Within LDA, Mn6GaSnC2 (P4/mmm) is found to have a calculated band gap Eg of 0.00 eV.